DFT (r2SCAN) predicts that neutral Ge(Nb) in NbGe₂ (P3₂12) (27-atom host supercell, Ge-rich regime) (remark: doubtful: it includes the strain energy of another functional's geometry) has an energy of formation of 3.00 eV.
DFT-PBEsol gives neutral V(Li) (site 2 of 2) in Na₃Li₃CdBr₈ (C2/m) (30-atom host supercell, chemical potentials taken from the elemental phases) an energy of formation of 3.94 eV.
DFT-PBE predicts that neutral V(Mo) (site 2 of 2) in TaMoN₂ (P3m1) (32-atom host supercell, chemical potentials taken from the elemental phases) has an energy of formation of 0.60 eV.
SevenNet-l3i5 (machine-learned potential) predicts that neutral V(Zr) in ZrO₂ (Ccce) (biaxially strained by +2% in the (110) plane, supercell of 24 atoms, zirconium-rich) has an energy of formation of 15.74 eV.
PET-OMAD-S (machine-learned potential) gives neutral Nᵢ in NiB (Cmcm) (24-atom host supercell, B-rich regime) an energy of formation of 3.78 eV.
SCAN predicts that neutral Ptᵢ in CdPtF₆ (R-3) (32-atom host supercell, chemical potentials taken from the elemental phases) (remark: doubtful: it includes the strain energy of another functional's geometry) has an energy of formation of 2.63 eV.
DFT (r2SCAN) predicts that neutral Znᵢ in CdZnO₂ (R3m) (28-atom host supercell, chemical potentials taken from the elemental phases) has an energy of formation of 1.11 eV.
DFT (r2SCAN) predicts that neutral Si(Pd) in GdRuPdSi₂ (I-4m2) (25-atom host supercell, chemical potentials taken from the elemental phases) (remark: doubtful: it includes the strain energy of another functional's geometry) has an energy of formation of 2.06 eV.